Computed values

trigonal C1 Hf1 Mo1 N1 in P31m, no. 157, Mo-site W (3-fold site), 1 in every 9 substituted
functional: DFT (PBEsol)
average DOS within approximately ±0.4 eV of the Fermi level: 0.428 states/eV per atom

(110)-oriented tetragonal Au1 Pb3 surface in I-42m, no. 121, 8.5 Å thick film
functional: DFT-LDA
remark: doubtful
average DOS within approximately ±0.2 eV of the Fermi level: 0.585 states/eV per atom

Mg2ZrRh in P4mm
functional: r2SCAN meta-GGA
calculated band gap Eg: 0.00 eV

Au1 In1 Te2, freestanding sheet
functional: vdW-DF-C09
E_vac − E_VBM: 5.71 eV